Simulation summary

formula  symmetry  system  theory  remark  result  measured
TiPtAu7  Imm2, No. 44  -  SG4  doubtful: it relaxed to a cell whose proportions differ from the given one's by over 8%  DOS within ~0.2 eV of EF 0.795 states/eV per atom  -
Au4GeSb3  Pm-3m, No. 221  -  r²SCAN  -  frequency of the lowest Γ-point optical mode (negative values denote imaginary frequencies) 39.73 cm⁻¹  -
OsSbP  Pmn2_1, No. 31  -  mTASK  -  electron band mass 0.59 m_0  -
AgInPb5  P4/mmm, No. 123  -  LDA  -  DOS within ~0.2 eV of EF 0.516 states/eV per atom  -
Mo2NbSnS8  Amm2, No. 38  uniaxial strain ε = -2.4% along [001]  r²SCAN  -  theoretical band gap 0.00 eV  -
LiVSe2  R3m, No. 160  (0001) in-plane biaxial strain of +0.75%  PET-OMAD-S (machine-learned potential)  -  mean atomic volume 16.5 Å^3/atom  -
HfTaTeSSe2  C2/m, No. 12  (010) in-plane biaxial strain of +0.8%  r²SCAN+D3(BJ)  -  mean atomic volume 24.9 Å^3/atom  -
AlCu11  C2/m, No. 12  -  r²SCAN+rVV10  -  mean atomic volume 11.5 Å^3/atom  -
K3CeAs2S8  P2_1/c, No. 14  in the K3CeP2S8 lattice  HSEsol  -  theoretical band gap 2.40 eV  -
In4GaAlSb6  Cm, No. 8  -  PET-MAD-S 1.6 (machine-learned potential)  -  E_f -0.23 eV per atom  -
Mg2YPO6  R3  -  r²SCAN  -  theoretical smallest valence-to-conduction band gap at the same k-point 5.632 eV  -
In6N2P3As  P3m1, No. 156  -  MACE-MPA-0 (machine-learned potential)  without LO-TO splitting  ω_max(Γ) 498 cm⁻¹  -
C18H14O2Se2  P-1  on the lattice of C18H14O2S2  r²SCAN+D3(BJ)  doubtful  electron band mass 1.18 m_0  -
NaCdCO3F  P-6m2, No. 187  -  PBEsol+D3(BJ)  -  mean atomic volume 12.9 Å^3/atom  -
Hf4ZrN4  I4/m, No. 87  -  r²SCAN  -  bulk modulus 238 GPa  -
famatinite Cu3SbS4  I-42m, No. 121  uniaxial strain ε = +1% along [001]  PBEsol+D3  -  DOS within ~0.2 eV of EF 0.209 states/eV per atom  -
Hf5NbAl2C4  P3m1, No. 156  in the Ti5NbAl2C4 lattice  PBEsol  -  average nearest-neighbour interatomic distance 2.243 angstrom; average Hf-site bond length (first coordination sphere) 2.182 angstrom  -
C22H14N2  P2_1/c, No. 14  external pressure of 3 GPa  non-SCC DFTB+LJ (tight binding)  -  theoretical smallest valence-to-conduction band gap at the same k-point 2.416 eV  -
ordered GaTe0.125Se0.5S0.375  P3m1, No. 156  (0001) in-plane biaxial strain of -1.6%  GW (G₀W₀@r²SCAN)  -  theoretical band gap 1.20 eV  -
tin disulfide  Fd-3m, No. 227  shear strain of +2.4% between the [001] and [110] directions  HSE06  -  theoretical band gap 2.09 eV  unstrained SnS2 (P-3m1): band gap 2.17 eV
ordered Hf0.8Zr0.2S1.2Se0.8  P3m1, No. 156  external pressure of 0.5 GPa  rev-vdW-DF2  -  mean atomic volume 22.8 Å^3/atom  -
Sc4CoAg3  P4/mmm, No. 123  uniaxial strain ε = +1.2% along [001]  PBEsol  -  strain averaged over the two transverse directions -0.533 %  -
Ti5SnSi2  I4/mcm, No. 140  -  PET-OMat-S (machine-learned potential)  -  mean atomic volume 16.7 Å^3/atom  -
In2TiFCl4  P4/mmm  -  LDA  doubtful: it includes the strain energy of another functional's geometry  E_f -1.76 eV per atom  -